Calculated properties

## vapor-phase conversion of RuCl4 to Ru(CH3CH(CH3)O)Cl3 by protonolysis with CH3CH(CH3)OH (byproduct HCl)
ωB97X-D3(BJ) results
remark: a ground state's spin is unsure
ΔS$_r$(T = 298 K, P = 1 bar): -24.7 J/(mol K)
ΔZPE_rxn: -9.4 kJ mol⁻¹

## gas-phase ligand exchange Ir(Me-amd)(CO)2 + SiH2Cl2 → IrCl(CO)2 + SiH2ClN(C(CH3)(NCH3))(CH3), Me-amd: N,N'-dimethylacetamidinate
ωB97X-D3(BJ) results
ΔS$_r$(T = 298 K, P = 1 bar): 12.9 J/(mol K)
ΔZPE_rxn: 1.0 kJ mol⁻¹

## the gas-phase protolysis MoH(O)2I + H2 → MoH2(O)2 + HI
ωB97X-D3(BJ) results
ΔS$_r$(T = 298 K, P = 1 bar): 16.8 J/(mol K)
ΔZPE_rxn: 3.7 kJ mol⁻¹

## gas-phase reaction Mo(N(CH3)2)4 + C6H5OH → Mo(OC6H5)(N(CH3)2)3 + HN(CH3)2, second reactant: a molecular model of a phenolic hydroxyl; surface modeled: an oxidised carbon mask, or a resist
ωB97X-D3(BJ) results
ΔS$_r$(T = 298 K, P = 1 bar): 6.8 J/(mol K)
ΔZPE_rxn: 2.8 kJ mol⁻¹

## the gas-phase reaction Ru(cyclo[CHCHCHCHN])(EtCp) + Si(OH)3(Si(OH)3) → Ru(Si(OH)3)(EtCp) + Si(OH)3(cyclo[NCHCHCHCH]), second reactant: a molecular model of an oxygen vacancy, which is an Si-Si bond; surface modeled: silica
ωB97X-D3(BJ) results
remark: the new group bends back onto the metal, which a surface may not allow
ΔS$_r$(T = 298 K, P = 1 bar): 14.1 J/(mol K)
ΔZPE_rxn: -1.3 kJ mol⁻¹

## gas-phase proton-transfer reaction HfCl$_3$I + HI → HfCl$_2$I$_2$ + HCl
ωB97X-D3(BJ) results
ΔS$_r$(T = 298 K, P = 1 bar): -2.0 J/(mol K)
ΔZPE_rxn: 2.2 kJ mol⁻¹

## the gas-phase ligand exchange SiH3N(CH3)2 + Ga(CH3)3 → SiH2(CH3)(N(CH3)2) + GaH(CH3)2
ωB97X-D3(BJ) results
ΔS$_r$(T = 298 K, P = 1 bar): -5.6 J/(mol K)
ΔZPE_rxn: 0.1 kJ mol⁻¹

## gas-phase abstraction Ru(chd)(CO)3 + F → Ru(cyclo[CH2CHCHCHCHCH])(CO)3 + HF, chd: 1,3-cyclohexadiene
ωB97X-D3(BJ) results
ΔS$_r$(T = 298 K, P = 1 bar): 36.7 J/(mol K)
ΔZPE_rxn: -12.9 kJ mol⁻¹

## the gas-phase abstraction Hf(N(CH3)2)4 + OH → Hf(CH3NCH2)(N(CH3)2)3 + H2O
ωB97X-D3(BJ) results
ΔS$_r$(T = 298 K, P = 1 bar): 21.7 J/(mol K)
ΔZPE_rxn: -2.4 kJ mol⁻¹

## homogeneous gas reaction in which TaHCl$_4$ and AlH$_3$ swap ligands to yield TaH$_2$Cl$_3$ and AlH$_2$Cl
ωB97X-D3(BJ) results
ΔS$_r$(T = 298 K, P = 1 bar): 16.7 J/(mol K)
ΔZPE_rxn: 5.4 kJ mol⁻¹

## oxidative addition reaction Pt(CH$_3$)$_2$(CO)$_2$ + CH$_3$CH$_2$I → Pt(C$_2$H$_5$)(CH$_3$)$_2$I(CO)$_2$ in the gas phase
ωB97X-D3(BJ) results
ΔS$_r$(T = 298 K, P = 1 bar): -183.5 J/(mol K)
ΔZPE_rxn: 7.6 kJ mol⁻¹

## gas-phase ligand exchange Mo(CH2CHCH2)Cp(CO)2 + SiH3N(CH3)2 → Mo(N(CH3)2)Cp(CO)2 + SiH3CH2CHCH2
ωB97X-D3(BJ) results
ΔS$_r$(T = 298 K, P = 1 bar): 20.1 J/(mol K)
ΔZPE_rxn: -4.8 kJ mol⁻¹

## the gas-phase oxidative addition Rh(EtCp)(CO) + PH3 → RhH(EtCp)(PH2)(CO)
ωB97X-D3(BJ) results
ΔS$_r$(T = 298 K, P = 1 bar): -167.1 J/(mol K)
ΔZPE_rxn: 12.0 kJ mol⁻¹

## gas-phase abstraction Mo((CH3)3CN)2Cl2 + CH3 → Mo(CH3C(CH2)(CH3)N)((CH3)3CN)Cl2 + CH4
ωB97X-D3(BJ) results
remark: a species has a lower, rearranged form
ΔS$_r$(T = 298 K, P = 1 bar): 4.6 J/(mol K)
ΔZPE_rxn: 0.8 kJ mol⁻¹

## gas-phase abstraction pathway from SiH$_3$N(CH$_3$)$_2$ + CF$_3$ to SiH$_2$N(CH$_3$)$_2$ + CHF$_3$
ωB97X-D3(BJ) results
ΔS$_r$(T = 298 K, P = 1 bar): -4.7 J/(mol K)
ΔZPE_rxn: 9.6 kJ mol⁻¹

## gas-phase reaction Rh(hfac)(CO)$_2$ + N$_2$H$_4$ → Rh(NH$_2$NH)(CO)$_2$ + Hhfac, Hhfac: hexafluoroacetylacetone (enol), hfac: hexafluoroacetylacetonate
ωB97X-D3(BJ) results
ΔS$_r$(T = 298 K, P = 1 bar): 30.3 J/(mol K)
ΔZPE_rxn: 1.5 kJ mol⁻¹

## gas-phase ligand exchange Ti(N(CH3)2)4 + AlI3 → Ti(N(CH3)2)3I + Al(N(CH3)2)I2
ωB97X-D3(BJ) results
ΔS$_r$(T = 298 K, P = 1 bar): -3.9 J/(mol K)
ΔZPE_rxn: 6.2 kJ mol⁻¹

## gas-phase ligand exchange In(CH3)3 + Si(CH3)3(N(CH3)2) → In(N(CH3)2)(CH3)2 + Si(CH3)4
ωB97X-D3(BJ) results
ΔS$_r$(T = 298 K, P = 1 bar): -36.0 J/(mol K)
ΔZPE_rxn: 2.5 kJ mol⁻¹

## the gas-phase insertion MoBr4 + SiH2 → Mo(SiH2Br)Br3
ωB97X-D3(BJ) results
ΔS$_r$(T = 298 K, P = 1 bar): -142.7 J/(mol K)
ΔZPE_rxn: 16.6 kJ mol⁻¹

## gas-phase ligand exchange InF3 + Si(CH3)3(N(CH3)2) → In(N(CH3)2)F2 + SiF(CH3)3
ωB97X-D3(BJ) results
ΔS$_r$(T = 298 K, P = 1 bar): 4.6 J/(mol K)
ΔZPE_rxn: -0.5 kJ mol⁻¹

## gas-phase oxidative-addition pathway from Mo(CO)5 + GeH4 to MoH(GeH3)(CO)5
ωB97X-D3(BJ) results
remark: a species has a lower, rearranged form
ΔS$_r$(T = 298 K, P = 1 bar): -130.5 J/(mol K)
ΔZPE_rxn: 2.1 kJ mol⁻¹

## gas-phase abstraction Co(Me-amd)2 + H → Co(CH3NC(CH3)NCH2)(Me-amd) + H2, Me-amd: N,N'-dimethylacetamidinate
ωB97X-D3(BJ) results
remark: spin-contaminated
ΔS$_r$(T = 298 K, P = 1 bar): 16.1 J/(mol K)
ΔZPE_rxn: -5.7 kJ mol⁻¹

## gas-phase MoO2F2 + (CH3)2NNH2 ⟶ MoO2(CH3N(CH3)NH)F + HF
ωB97X-D3(BJ) results
ΔS$_r$(T = 298 K, P = 1 bar): -36.7 J/(mol K)
ΔZPE_rxn: -6.9 kJ mol⁻¹

## gas-phase conversion of MoOF$_4$ to MoO(SiCl$_3$)F$_3$ via silylation by Si$_2$Cl$_6$ with release of SiCl$_3$F
ωB97X-D3(BJ) results
ΔS$_r$(T = 298 K, P = 1 bar): 18.2 J/(mol K)
ΔZPE_rxn: 0.4 kJ mol⁻¹

## gas-phase protolytic ligand exchange between YCl$_3$ and (CH$_3$)$_3$CNH$_2$ forming Y((CH$_3$)$_3$CNH)Cl$_2$ and HCl
ωB97X-D3(BJ) results
ΔS$_r$(T = 298 K, P = 1 bar): -13.1 J/(mol K)
ΔZPE_rxn: -14.3 kJ mol⁻¹

## gas-phase protolysis NiCp2 + CH3C(O)OH → Ni(CH3C(O)O)Cp + CpH
ωB97X-D3(BJ) results
ΔS$_r$(T = 298 K, P = 1 bar): 30.6 J/(mol K)
ΔZPE_rxn: -3.3 kJ mol⁻¹